amorphous indium-gallium oxide (1:1 In:Ga), Ga atom (bonded to 4 O; 2.49 Å from the defect) at interstitial H (charge -1; as a hydroxyl; nearest metals Ga at 2.3 Å, Ga at 2.5 Å, In at 2.5 Å, In at 3.2 Å and In at 3.2 Å) by HSE06 on r²SCAN geometries (remark: such values missed their lab check; a learned potential made the glass; metals trap two of the electrons, and in HSE06 such forms are almost never as stable as charge +1; includes a lasting rearrangement of the glass) -> quadrupole coupling C_Q of ⁷¹Ga 20.2 MHz
cubic RhSi (space group P2_13), B20 structure, (001)[110] shear, other stresses relaxed by RPBE (remark: the same calculation in r2SCAN missed its lab check) -> ideal shear strength (first peak of the true stress) 13.2 GPa
(0001) surface of β-Si3N4 with OH and NH coverages of 6.0 and 6.0 nm⁻², C atom (in C12H33N4Zr; bonded to 2 H, N and C; C-N 1.45 Å, C-C 1.52 Å; one of 3 alike) of reacted Zr(NEtMe)4 (turned into C12H33N4Zr (with H from the slab, on O)), 0.67 nm⁻² coverage by HSE06 ΔSCF on r²SCAN+rVV10 geometries (remark: not checked against measurements; the surface is metastable, as it has a lower form; other products may be lower) -> core-level C 1s binding-energy shift (relative to C bonded to 2 H, N and C in gaseous Zr(NEtMe)4) -0.19 eV
θ-Al2O3 (space group C2/m), Mg on Al's site, charge +1, spin 1, on the Al site with 6 O at a mean 1.93 Å, about Cs symmetry, nucleus: Al with 6 O at 1.87 to 1.97 Å, 1.97 Å from the atom with the most spin, mean of 2 alike by HSE06 hybrid DFT (remark: the isotropic part lacks core polarization) -> isotropic ²⁷Al hyperfine coupling a -7.67 MHz, axial ²⁷Al hyperfine coupling b (A∥ = a + 2b) 0.57 MHz
TS of the protolysis RuCl4(g) + (CH3)2NNH2(g) → Ru(CH3N(CH3)NH)Cl3(g) + HCl(g), singlet reaction channel by ωB97X-D3(BJ) -> Ru-Cl distance (breaking bond) 2.55 Å, Ru-Cl Mayer bond order (breaking bond) 0.50, H-N distance (breaking bond) 1.43 Å, H-N Mayer bond order (breaking bond) 0.23, Ru-N distance (forming bond) 1.98 Å, Ru-N Mayer bond order (forming bond) 1.31
amorphous indium-zinc oxide (1:3 In:Zn), O atom (bonded to 4 Zn at 1.98 to 2.11 Å), defect-free, melt-quenched sample 5 by r2SCAN meta-GGA (remark: such values missed their lab check; a learned potential made the glass) -> quadrupole coupling C_Q of ¹⁷O -2.20 MHz, field-gradient asymmetry η 0.72
antipolar Pbca phase of Hf0.5Zr0.5O2 with Al and Ta substituted on 6.25% and 6.25% of the cation sites, respectively, coherent with the (001) plane of the polar phase at +2% biaxial strain, in its own most stable orientation, one SQS supercell (Hf14Zr14Al2Ta2O64) by HSE06 on r²SCAN+rVV10 geometries (remark: not checked against measurements) -> energy relative to the monoclinic film 114.9 meV per formula unit
cubic Y2O3 (space group Ia-3), Ge on Y's site next to Ge on Y's site, in its lowest form at each charge by HSE06 hybrid DFT (remark: not checked against measurements) -> change in formation energy at a hydrostatic volume change of -1.5% (charge -2, Fermi level at the valence band top) 128 meV, change in formation energy at a hydrostatic volume change of +1.5% (charge -2, Fermi level at the valence band top) -146 meV, change in formation energy at -2% biaxial strain in the (001) plane in the most favourable orientation (charge -2, Fermi level at the valence band top) 15 meV, change in formation energy at -1% strain under uniaxial stress along [110] in the most favourable orientation (charge -2, Fermi level at the valence band top) -39 meV, change in formation energy at +1% strain under uniaxial stress along [110] in the most favourable orientation (charge -2, Fermi level at the valence band top) -112 meV
CH2C(C)O adsorbed on Al/Ru-terminated RuAl(110) by rev-vdW-DF2 (remark: this method missed its lab check) -> formation energy (against CH4(g), H2O(g) and H2(g)) 3.22 eV
threefold-coordinated Ge atom with one dangling bond and three O neighbours, near the interface between GeO2 and Ge(001), 3.7 Å into the amorphous GeO2 from interface 2, total charge 0, reaction: Ge-H + HCl → Ge-Cl + H2 by HISS (remark: one path at one site in one model; not checked against measurements) -> reverse barrier 2.31 eV
cubic C (space group Fd-3m), B_C-Mg_C associate, charge 0, spin 1/2, about Cs symmetry, nucleus: C with 4 C at 1.50 to 1.56 Å, 1.5 Å from the atom with the most spin, mean of 2 alike by HSE06 hybrid DFT -> principal ¹³C hyperfine value (smallest in size) -10.3 MHz, principal ¹³C hyperfine value (middle in size) -16.6 MHz, principal ¹³C hyperfine value (largest in size) -18.0 MHz, core-polarization part of the isotropic ¹³C hyperfine coupling 0.05 MHz
one Se atom on free-standing pristine monolayer 1H-WS2 by rev-vdW-DF2 on r²SCAN+rVV10 geometries (remark: r2SCAN+rVV10 missed the one such barrier measured; bonds of the sheet break open; new bonds form within the sheet; partly strain, at r2SCAN+rVV10's lattice constant) -> energy relative to the free atom (at the transition state for passing through) 5.65 eV
F-43m GaSb containing 5.5×10²⁰ cm⁻³ of Pb_Ga defects (3.12% of Ga sites), periodic dopant array, charge state q = 0, cell fixed to the undoped r2SCAN+rVV10 lattice, no SOC by r2SCAN meta-GGA (remark: not checked against measurements; its carriers are neither clearly free nor bound) -> energy of the conduction valley at L relative to the band edge (undoped host) 0.194 eV, change on doping in the energy of the conduction valley at L relative to the band edge -0.019 eV, energy of the conduction valley at 0.81 of the way from Γ to X relative to the band edge (undoped host) 0.557 eV, change on doping in the energy of the conduction valley at 0.81 of the way from Γ to X relative to the band edge 0.002 eV
Al3≡N• dangling bond near the Al2O3/Al0.25Ga0.75N(0001) interface, 1.1 Å into the Al0.25Ga0.75N from interface 2, the N face, (000-1), of Al0.25Ga0.75N against Al2O3, total charge 0, reaction: N-H + H′2 → N-H′ + HH′ by HSE06 + transition-state theory with a kT/h prefactor (remark: one path at one site in one model; not checked against measurements) -> log10 of the zero-point-corrected forward rate per second (at 125 °C) -11.3, log10 of the zero-point-corrected forward rate per second (at 400 °C) -1.2, log10 of the zero-point-corrected reverse rate per second (at 125 °C) -11.3, log10 of the zero-point-corrected reverse rate per second (at 400 °C) -1.2
second intermediate species formed as HF splits the silicon–oxygen bond of Si(OH)2F-OSi(OH)3 (a cluster mimicking SiO2) in aqueous solution, 4 further explicit waters, etchant at 1 mol/L, associative path; at this point: adduct by ωB97M-V/SMD//B3LYP-D4 -> Si-O Wiberg bond order (bond to the leaving group) 0.39, intrinsic atomic orbital charge on the central Si 1.99 e, intrinsic atomic orbital charge on the leaving O -0.86 e
substitutional Ta on the S site in freestanding 2H-WS2 monolayer by r²SCAN+rVV10 + SOC (remark: such values missed their lab check) -> transition level above valence band (+1/0) 0.72 eV, transition level below conduction band (+1/0) 0.99 eV, transition level relative to the vacuum level (+1/0) -5.00 eV, transition level above valence band (0/-1) 2.01 eV, transition level below conduction band (0/-1) -0.30 eV, transition level relative to the vacuum level (0/-1) -3.71 eV